[LDA] Ag3Al in C2/c, (001) surface, 11.7 Å film: mean density of states in a window of roughly ±0.2 eV centred on E_F = 0.303 states/eV per atom
[r2SCAN] rhombohedral Au3Cu in R-3m, (11-20) face, 7.1 Å thick film: mean density of states in a window of roughly ±0.2 eV centred on E_F = 0.270 states/eV per atom
[HSE06] tetragonal ScNiAlN in P4/nmm, (100) face, 9.9 Å thick film: mean density of states in a window of roughly ±0.2 eV centred on E_F = 0.345 states/eV per atom
[r2SCAN] trigonal ZrNb3CN3 in P3m1, (11-20) face, 7.6 Å thick film: mean density of states in a window of roughly ±0.2 eV centred on E_F = 0.550 states/eV per atom